Calculated properties

Cu2Sr3O4Cl2 in I4/mmm, no. 139 by r2SCAN+U -> energy above the convex hull 0.0 meV/atom, density 4.94 g/cm3
BaAuAl2Ge in I4mm by r2SCAN meta-GGA -> average interband ε₂ between 800 and 2500 nm 27
SrAgSi in P-6m2 by r2SCAN meta-GGA -> volume per atom 25.1 Å³ per atom
W2Nb5Ta in I4/mmm, no. 139 by r2SCAN meta-GGA (remark: metallic, and in good metals electrons carry most of the heat) -> K/G 5.02, vl 4.64 km s⁻¹, transverse elastic wave velocity vt 1.84 km s⁻¹, average elastic wave velocity vm 2.09 km s⁻¹, Debye characteristic temperature 240 K, minimum lattice thermal conductivity κ_min 0.69 W/mK
Pd5Hf in C2/m, no. 12 by r2SCAN meta-GGA -> imaginary dielectric function ε2 (interband only) at 0.5 eV 39, imaginary dielectric function ε2 (interband only) at 0.75 eV 38, imaginary dielectric function ε2 (interband only) at 1 eV 35, imaginary dielectric function ε2 (interband only) at 1.25 eV 31, imaginary dielectric function ε2 (interband only) at 1.5 eV 28, imaginary dielectric function ε2 (interband only) at 2 eV 23
Zn2Fr2Se3 in C2/m, no. 12 by r2SCAN + SOC -> energy separation of the spin-split valence bands 0.00 meV, linear-in-k valence-band spin-splitting parameter 0.00 eV Å, magnitude of the conduction-band spin splitting 0.00 meV, conduction-band spin-splitting coefficient α 0.00 eV Å
MnBi3Ba4O12 in Im-3m, no. 229 by r2SCAN meta-GGA -> first-neighbor distance r(Mn–O) 2.01 Å, first-neighbor distance r(Bi–O) 2.12 Å, first-neighbor distance r(Ba–O) 3.00 Å
Al4AgLa2Si3 in P-4m2, no. 115 by r2SCAN meta-GGA -> aluminum 3p occupation number per atom 2.0, Al 3p-band center vs. EF (occupied states) -4.27 eV, silicon 3p occupation number per atom 2.9, Si 3p-band center vs. EF (occupied states) -3.97 eV